Crystal, Case, Functional, Calculated energy gap [eV]
Fe2PCl, atomically thin sheet, DFT-PBE, 0.00